First-principles data

Calculations on the reaction Hf(NMe2)4 → Hf(NMe2)3* + NMe2* (Hf(NMe2)4 = tetrakis(dimethylamido)hafnium) at a full inhibitor layer of iodoethane (bound by EtI → C2H5* + I*; 2.7 per nm²), less one molecule per cell, on bare Cu(111) (1.48 nm² cell) with r²SCAN+rVV10 (remark: the inhibitors move aside, over an unknown barrier) yield a Hf–N distance of the forming or breaking bond in the activated complex of 3.00 Å, a Hf–Cu distance of the forming or breaking bond in the activated complex of 3.08 Å and a N–Cu distance of the forming or breaking bond in the activated complex of 2.04 Å. With r²SCAN+rVV10, we obtain for the reaction Hf(NEtMe)4 → Hf(NEtMe)3* + NEtMe* (Hf(NEtMe)4 = tetrakis(ethylmethylamido)hafnium) at a full inhibitor layer of (dimethylamino)trimethylsilane (bound by SiMe3(NMe2) → SiC5H14N* + ½ H2; 2.0 per nm²) on clean W(110) (surface cell area 1.48 nm²) (remark: the inhibitors move aside, over an unknown barrier) a Hf–N distance of the forming or breaking bond in the activated complex of 2.93 Å and a N–W distance of the forming or breaking bond in the activated complex of 2.27 Å. With r²SCAN+rVV10, we obtain for the reaction Hf(NMe2)4 → Hf(NMe2)3* + NMe2* (Hf(NMe2)4 = tetrakis(dimethylamido)hafnium) at a full inhibitor layer of 1,2,4-triazole (bound by triazole → C2H3N3*; 3.8 per nm²) on clean Ru(0001) (surface cell area 1.57 nm²) (remark: an unconfirmed saddle; the inhibitors move aside, over an unknown barrier) a Hf–N distance of the forming or breaking bond in the activated complex of 3.51 Å, a Hf–Ru distance of the forming or breaking bond in the activated complex of 4.28 Å and a N–Ru distance of the forming or breaking bond in the activated complex of 2.20 Å.